First-principles data

We ran r²SCAN+rVV10 on YbI2 (P-3m1) and found that its vibrational free energy (50 K) is 12 meV/atom, its vibrational free energy (100 K) is 2 meV/atom, its vibrational free energy (200 K) is -34 meV/atom, its vibrational free energy (298 K) is -82 meV/atom, its vibrational free energy (600 K) is -274 meV/atom and its vibrational free energy (1000 K) is -590 meV/atom.

We ran r²SCAN+rVV10 on CsYCdTe3 (Cmcm) and found that its vibrational free energy (50 K) is 15 meV/atom, its vibrational free energy (100 K) is 7 meV/atom, its vibrational free energy (200 K) is -26 meV/atom, its vibrational free energy (298 K) is -70 meV/atom, its vibrational free energy (600 K) is -251 meV/atom and its vibrational free energy (1000 K) is -551 meV/atom.

We ran r2SCAN on CuMn₃Sn₂S₈ (R3m, #160) and found that its vibrational free energy (50 K) is 35 meV/atom, its vibrational free energy (100 K) is 31 meV/atom, its vibrational free energy (200 K) is 14 meV/atom, its vibrational free energy (298 K) is -13 meV/atom, its vibrational free energy (600 K) is -140 meV/atom and its vibrational free energy (1000 K) is -367 meV/atom.

We ran r2SCAN on η2-CuAl (C2/m, #12) and found that its vibrational free energy (50 K) is 39 meV/atom, its vibrational free energy (100 K) is 37 meV/atom, its vibrational free energy (200 K) is 23 meV/atom, its vibrational free energy (298 K) is 0.0 meV/atom, its vibrational free energy (600 K) is -115 meV/atom and its vibrational free energy (1000 K) is -326 meV/atom.

We ran r²SCAN+rVV10 on BiNF₃ (C2/c, #15) and found that its vibrational free energy (50 K) is 50 meV/atom, its vibrational free energy (100 K) is 45 meV/atom, its vibrational free energy (200 K) is 26 meV/atom, its vibrational free energy (298 K) is -3 meV/atom, its vibrational free energy (600 K) is -133 meV/atom and its vibrational free energy (1000 K) is -362 meV/atom.

We ran r²SCAN+rVV10 on In2SiF6 (Fmmm) and found that its vibrational free energy (50 K) is 54 meV/atom, its vibrational free energy (100 K) is 50 meV/atom, its vibrational free energy (200 K) is 32 meV/atom, its vibrational free energy (298 K) is 6 meV/atom, its vibrational free energy (600 K) is -111 meV/atom and its vibrational free energy (1000 K) is -323 meV/atom.

When La3BeScS7 (P63) is calculated with r2SCAN, the vibrational free energy (50 K) is 39 meV/atom, the vibrational free energy (100 K) is 36 meV/atom, the vibrational free energy (200 K) is 20 meV/atom, the vibrational free energy (298 K) is -6 meV/atom, the vibrational free energy (600 K) is -127 meV/atom and the vibrational free energy (1000 K) is -346 meV/atom.

When Mg2NiO3 (P-3m1) is calculated with r²SCAN+U, the vibrational free energy (50 K) is 70 meV/atom, the vibrational free energy (100 K) is 69 meV/atom, the vibrational free energy (200 K) is 64 meV/atom, the vibrational free energy (298 K) is 52 meV/atom, the vibrational free energy (600 K) is -20 meV/atom and the vibrational free energy (1000 K) is -172 meV/atom.

When CaSO4 (P6422) is calculated with r2SCAN, the vibrational free energy (50 K) is 91 meV/atom, the vibrational free energy (100 K) is 89 meV/atom, the vibrational free energy (200 K) is 80 meV/atom, the vibrational free energy (298 K) is 64 meV/atom, the vibrational free energy (600 K) is -15 meV/atom and the vibrational free energy (1000 K) is -171 meV/atom.

When CoSn₂O₅ (Cmcm, #63) is calculated with r²SCAN+U, the vibrational free energy (50 K) is 67 meV/atom, the vibrational free energy (100 K) is 65 meV/atom, the vibrational free energy (200 K) is 56 meV/atom, the vibrational free energy (298 K) is 40 meV/atom, the vibrational free energy (600 K) is -47 meV/atom and the vibrational free energy (1000 K) is -216 meV/atom.

We ran r2SCAN on KNaO (P4/nmm, #129) and found that its vibrational free energy (50 K) is 38 meV/atom, its vibrational free energy (100 K) is 34 meV/atom, its vibrational free energy (200 K) is 18 meV/atom, its vibrational free energy (298 K) is -8 meV/atom, its vibrational free energy (600 K) is -129 meV/atom and its vibrational free energy (1000 K) is -350 meV/atom.

When lead(II) sulfide (Pnma, #62) is calculated with r²SCAN+rVV10, the vibrational free energy (50 K) is 21 meV/atom, the vibrational free energy (100 K) is 14 meV/atom, the vibrational free energy (200 K) is -15 meV/atom, the vibrational free energy (298 K) is -55 meV/atom, the vibrational free energy (600 K) is -221 meV/atom and the vibrational free energy (1000 K) is -501 meV/atom.

We ran r²SCAN+rVV10 on Sb₂AsSe₂ (C2/m, #12) and found that its vibrational free energy (50 K) is 22 meV/atom, its vibrational free energy (100 K) is 15 meV/atom, its vibrational free energy (200 K) is -12 meV/atom, its vibrational free energy (298 K) is -50 meV/atom, its vibrational free energy (600 K) is -211 meV/atom and its vibrational free energy (1000 K) is -485 meV/atom.

When Ba₂CuUO₆ (I4/m, #87) is calculated with r2SCAN, the vibrational free energy (50 K) is 48 meV/atom, the vibrational free energy (100 K) is 45 meV/atom, the vibrational free energy (200 K) is 30 meV/atom, the vibrational free energy (298 K) is 6 meV/atom, the vibrational free energy (600 K) is -107 meV/atom and the vibrational free energy (1000 K) is -315 meV/atom.

We ran r2SCAN on PdCrSnO₆ (P4₂nm, #102) and found that its vibrational free energy (50 K) is 75 meV/atom, its vibrational free energy (100 K) is 74 meV/atom, its vibrational free energy (200 K) is 67 meV/atom, its vibrational free energy (298 K) is 54 meV/atom, its vibrational free energy (600 K) is -21 meV/atom and its vibrational free energy (1000 K) is -175 meV/atom.

We ran r²SCAN+rVV10 on C10H10MnN8O6 (P-1) and found that its vibrational free energy (50 K) is 186 meV/atom, its vibrational free energy (100 K) is 185 meV/atom, its vibrational free energy (200 K) is 179 meV/atom, its vibrational free energy (298 K) is 170 meV/atom, its vibrational free energy (600 K) is 121 meV/atom and its vibrational free energy (1000 K) is 16 meV/atom.